Calculations on H atom loss on electron ionization of gaseous CO(OH)₂ leaving a rearranged HOCO₂⁺ cation and 2 free electrons (parent molecule: carbonic acid) with CCSD(T)//ωB97X-D3(BJ) (remark: a structure keeps a stray imaginary mode) yield a thermochemical threshold energy at 0 K of 16.06 eV.

Calculations on an O atom (of a hydroxyl; neighbours Zn at 2.06 Å (which has 4 O), In at 2.23 Å (6 O), In at 2.28 Å (5 O); H at 0.982 Å; 0.98 Å from the defect) at interstitial H (charge +1; as a hydroxyl; nearest metals In at 2.4 Å, Zn at 2.5 Å, In at 2.6 Å, Zn at 2.9 Å and In at 3.2 Å) in amorphous In-Zn-O with In:Zn = 5:1 with r2SCAN (remark: not checked against measurements; a learned potential made the glass; without the cell's charged background, about 0.2 eV higher per unit of positive charge; with the core hole its sign may differ) yield an initial-state O 1s binding-energy shift (relative to its element's mean in the defect-free film) of 1.08 eV and an initial-state O 1s binding-energy shift (relative to the same atom without the defect) of 1.19 eV.

With HSE06-D3//r2SCAN+rVV10, we obtain for EtOH adsorbed on hydroxylated bixbyite Y2O3(111), with 3.1 bridging OH per nm² (non-dissociative adsorption, θ = 0.52 nm⁻²) (remark: not checked against measurements; at best metastable, as a reacted form is lower in r2SCAN+rVV10; a bond of the surface opens) an adsorption energy (negative if bound) of -1.28 eV.

With harmonic transition-state theory on RPBE//rev-vdW-DF2, we obtain for the elementary step Al(CH₃)₂Cl* + TaI₅* → Al(CH₃)₂ClI* + TaI₄* on Al-terminated Al₃Ta(110) (remark: close to its periodic image, so may depend on the cell's size; further bonds break past the saddle) a log10 of the forward rate constant in s⁻¹ (200 °C, per site at unit coverages) of -1.1, a log10 of the forward rate constant in s⁻¹ (300 °C, per site at unit coverages) of 1.1, a log10 of the forward rate constant in s⁻¹ (400 °C, per site at unit coverages) of 2.7 and a log10 of the backward rate constant in s⁻¹ (300 °C, per site at unit coverages) of -10.2.